the reaction MoCp(CO)2(NO)* → MoCp(CO)(NO)* + CO* on Mo(110) / harmonic transition-state theory on optB88-vdW//rev-vdW-DF2 (remark: the same calculation in rev-vdW-DF2 missed its lab check on barriers; it probably has a faster way to split) / log10(kf/s⁻¹) at 200 °C: 7.6 / log10(kf/s⁻¹) at 300 °C: 8.6 / log10(kf/s⁻¹) at 400 °C: 9.3 / log10(k_rev/s⁻¹) at 300 °C, per site at unit coverages: 6.5 / log₁₀ of the surface reaction probability per collision from the gas phase at 300 °C: 0.0
*CH3NC(CH3)NCH2 → *CH3NC(CH3)NCH + *H over Ru(10-11) / rev-vdW-DF2 / C-H bond length in the transition state (breaking bond): 1.56 Å / abs(ν_imag) at the TS, rigid slab: 841 cm^-1 / net atomic Bader charges summed over the adsorbate in the transition state: -0.67 e / zero-point energy contribution to the forward activation barrier: -0.10 eV
methylated amorphous SiO2 (a model of SiOCH), with 2.8 Si-CH3 and 1.4 OH per nm², reaction O-[C3H9Si]* + MoO2Cl2 → O-MoOCl2(O[C3H9Si])* at a full inhibitor layer of (dimethylamino)trimethylsilane (bound by SiMe3(NMe2) + H* → SiC3H9* + C2H7N; 0.7 per nm²), 1.45 nm² cell / rev-vdW-DF2//r2SCAN+rVV10 (remark: not checked against measurements; one patch of a glass that a learned potential made; the slab may have a lower form) / transition-state level, with the zero of energy at the separated reactants: 1.06 eV / activation barrier relative to the adsorbed state: 1.48 eV / ΔEr for forming the adsorbed products from the non-interacting reactants: -0.50 eV
beta-Ga2O3 (C2/m, no. 12), O-Al pair (O_i–Al_Ga), charge +1, spin 1/2, on the Ga site with 6 O at a mean 2.00 Å, about C1 symmetry, nucleus: O with 3 Ga at 1.79 to 1.92 Å, 3.55 Å from the atom with the most spin / HSE / ¹⁷O isotropic hyperfine coupling constant: -2.42 MHz / b(¹⁷O) in A∥ = a + 2b: -2.59 MHz / electric quadrupole interaction constant eQV_zz/h of O-17: 6.78 MHz / ηQ: 0.20 / Voronoi atomic spin population ρ: 0.012 electrons / site-projected net spin of p character (PAW sphere): 0.011 electrons